At the DFT (r2SCAN) level, Sr(N3)F (P21/m) shows a hole effective mass along the a axis of 1.8 m_0, a m*_h,b of 4.2 m_0 and an out-of-plane hole effective mass (⊥ ab) of 40 m_0.